Calculated properties

Formula	Symmetry	Case	Functional	Result
Al(IO3)3	P63	at 600 K	DFT-r2SCAN	median mean free path (MFP) of heat-conducting phonons 14 nm; median phonon group velocity (heat-carrying modes) 2.3 km s⁻¹; κ-weighted median phonon relaxation time 5.4 ps
Sc6IrO12	R-3	-	r²SCAN and HSE06	maximum polar-mode LO frequency ω_LO 770 cm^-1
ordered InAs0.25P0.75	Amm2	-	r²SCAN+rVV10 and r²SCAN	highest longitudinal piezoelectric constant e 0.01 C/m2; largest longitudinal piezoelectric charge coefficient 0.1 pC/N; maximum shear piezoelectric charge constant 0.2 pC/N; unsigned hydrostatic piezo coefficient d_h 0.0 pC/N; largest longitudinal piezoelectric voltage constant 1.1 mV m/N; largest squared thickness coupling factor 0.0 %
ordered Mg0.75Zn0.25O	Pmmm	mobile holes (h⁺)	HSE06+SOC	thermoelectric power (TEP) at 300 K with doping of 1e+18 per cubic centimetre 630 μV K⁻¹; thermoelectric power (TEP) at 300 K with doping of 1e+19 per cubic centimetre 432 μV K⁻¹; thermoelectric power (TEP) at 300 K with doping of 1e+20 per cubic centimetre 241 μV K⁻¹; thermoelectric power (TEP) at 300 K with doping of 1e+21 per cubic centimetre 91 μV K⁻¹